First-principles data

Task: estimate the r2SCAN+rVV10 result for a (010)-oriented surface of C6O10N10F2 (space group P21/c, no. 14).
Answer: surface energy 0.15 J/m²

Task: estimate the r2SCAN+rVV10 result for the (210) surface of Cs2WO4 (space group Pnma).
Answer: surface energy 0.36 J/m²

Task: estimate the r²SCAN result for a (100)-oriented surface of Ca3Ga2N4 (space group C2/c, no. 15).
Answer: surface energy 1.11 J/m²

Task: estimate the r²SCAN result for a (10-13)-oriented surface of AlGeTe3 (space group P-31m, no. 162).
Answer: surface energy 0.12 J/m²

Task: estimate the r²SCAN result for a (11-21)-oriented surface of TiCrAs (space group P-62m, no. 189).
Answer: surface energy 1.35 J/m²

Task: estimate the r2SCAN+D4 result for a (10-13)-oriented surface of HfTeSe (space group P3m1, no. 156).
Answer: surface energy 0.41 J/m²

Task: estimate the r2SCAN+rVV10 result for a (321)-oriented surface of La4Pb3 (space group I-43d, no. 220).
Answer: surface energy 1.06 J/m²

Task: estimate the r2SCAN+rVV10 result for a (10-10)-oriented surface of Co2SbTe (space group P-6m2, no. 187).
Answer: surface energy 1.01 J/m²